Calculated properties

NbO$_{6}$Ta$_{2}$ (P$\bar{3}$m1), under biaxial strain of -1.2% in the (0001) plane by CHGNet 0.3.0 (machine-learned potential) → strain energy 2.547 meV atom⁻¹, average of the two in-plane principal stresses (tension taken as positive) -2.864 GPa
MnSi (F-43m) by SevenNet-l3i5 (machine-learned potential) → formation energy from the elements 0.80 eV per atom [experiment: MnSi (P213): formation enthalpy -14.48 kcal/mol (298 K)]
NiAgSnSb (Pmn21) by r2SCAN (remark: doubtful: it includes the strain energy of another functional's geometry) → formation energy from the elements 0.09 eV per atom
AgW (Cmmm) by LAK → density of electronic states g(E) within roughly 0.2 eV on either side of the Fermi level 0.616 states/eV per atom, mean Fermi speed 6.117 10⁵ m/s